crystal; case; functional; remark; result
α-cristobalite SiO2(101) with 4.9 single silanols per nm²; "reaction O-InMe2* + O3 → O-InMe(OOOMe)* (oxidant's insertion; following O-H* + InMe3 → O-InMe2* + CH4; the grafted In is bonded to one O and one OH of the surface), 1.63 nm² cell"; ωB97M-V//r2SCAN+rVV10; "not checked against measurements; one determinant describes ozone poorly; the surface has already gained unpaired spins"; activation barrier (from the adsorbed state) 0.07 eV
dimer-reconstructed Si(100)-(2×1) surface with each dimer atom capped by one H; etch step (*Si)2(*SiH)SiH + MeOH(g) → (*Si)2(*SiH)Si(OCH3) + H2(g) (MeOH replacing H), A = 1.18 nm² per surface cell; HSE06-D3(BJ)//r2SCAN+rVV10; r2SCAN+rVV10 missed its lab check on barriers; "activation barrier (from the adsorbed state) 1.51 eV; transition-state energy (relative to the separated reactants) 1.24 eV; reverse barrier (from the adsorbed products) 1.95 eV; overall barrier (largest rise from any state to a later one, desorption included) 1.51 eV"